Calculated properties

r2SCAN+rVV10 predicts that the (110) RhCuAl2 surface (Cmme, No. 67) has a WF of 4.8 eV.

r2SCAN+rVV10 gives KW4N5 (P4/mmm, No. 123) a density ρ of 10.73 g/cm3, an E_compound − E_competing phases of 230 meV per atom, an atomization energy per atom of 6.19 eV/atom and a Fermi-level density of states of 0.30 per eV per atom.

r²SCAN gives SrCa3O4 (Cmmm) a net spin moment of 0.0 Bohr magnetons per atom.

the study of a defect (r2SCAN+rVV10, against HSE06's band edges) predicts that a K_{Ba} center in BaLaH2OCl (P4/nmm, No. 129) has a dopant defect formation energy with EF at the centre of the gap of 1.65 eV.

RPA on RPBE's orbitals, for r2SCAN's lowest face gives TaCuGa2 (P4/mmm) a RPA surface energy of 1.83 J/m².

r²SCAN predicts that Ta3Be2Si (Fddd, No. 70) has a mean atomic volume of 14 A^3/atom.

r²SCAN predicts that CsMn2NbWSi8O24 (P2, No. 3) (remark: the magnetic order is undecided) has a net spin moment of 0.0 Bohr magnetons per atom.

r2SCAN+U predicts that cryolite-type Na3CuF6 (P2_1/c, No. 14) (remark: the magnetic order is undecided) has a maximum atomic magnetic moment μ_max of 1.23 μB, a saturation magnetic polarisation Js of 0.20 T and a magnetic energy difference ΔE = E_other − EFM (lowest-energy other order) of 0.0 meV per magnetic atom.

r²SCAN predicts that ThH2S (Pmmn, No. 59) has a density ρ of 7.71 g/cm3, an E_compound − E_competing phases of -61 meV per atom and an atomization energy per atom of 4.67 eV/atom.

r2SCAN+rVV10 predicts that Na4Rh2As4F (P4/mnc, No. 128) has a density ρ of 5.10 g/cm3, an E_compound − E_competing phases of 168 meV per atom, an atomization energy per atom of 3.51 eV/atom and a Fermi-level density of states of 0.25 per eV per atom.

r²SCAN predicts that the (041) PtAl3 surface (Cmcm, No. 63) has a surface energy of 1.2 J/m².

r²SCAN gives Nb2Re (I4/mmm) a compression modulus of 239 GPa.